{"formula": "Be2Si2P3Bi", "sg": "#5", "xc": "PET-OMat-S (machine-learned potential)", "shear modulus (Hill average) [GPa]": 54.73, "Young's modulus (Hill average) [GPa]": 132.3, "Poisson's ratio (Hill average)": 0.208, "longitudinal speed of sound in a polycrystal [km/s]": 6.026, "transverse speed of sound in a polycrystal [km/s]": 3.658, "elastic Debye temperature [K]": 450.3}
{"formula": "magnesium zinc indium oxide (MgZnIn4O8)", "sg": "#216", "xc": "PBEsol", "shear modulus (Hill average) [GPa]": 59.51, "Young's modulus (Hill average) [GPa]": 157.1, "elastic constant C11 [GPa]": 206.1, "elastic constant C12 [GPa]": 114.6, "elastic constant C44 [GPa]": 70.93}
{"formula": "V2CGe", "sg": "#160", "xc": "SevenNet-0 (machine-learned potential)", "shear modulus (Hill average) [GPa]": 45.33, "Young's modulus (Hill average) [GPa]": 125.7, "energy relative to the P63/mmc structure [meV/atom]": 10.27, "Poisson's ratio (Hill average)": 0.387, "longitudinal speed of sound in a polycrystal [km/s]": 6.163, "transverse speed of sound in a polycrystal [km/s]": 2.648}
{"formula": "Mg4SiGeO8", "sg": "I-4", "xc": "rigid-ion Morse (force field)", "shear modulus (Hill average) [GPa]": 33.19, "Young's modulus (Hill average) [GPa]": 90.68, "highest zone-centre vibration of the computed cell [cm⁻¹]": 888.0, "energy of mixing from Mg2SiO4 and Mg2GeO4 in the I-42d structure [meV/atom]": 4.611, "Poisson's ratio (Hill average)": 0.366}